First-principles data

HSE06 predicts that an Os substitutional on Hf (OsHf) in monoclinic hafnia in P2_1/c (charge +2, spin 1, about C1 symmetry, nucleus: O with 1 Os at 2.01 Å and 3 Hf at 2.19 to 2.32 Å, 2.01 Å from the atom with the most spin) has a net p spin on the atom (in its PAW sphere) of 0.038 electrons.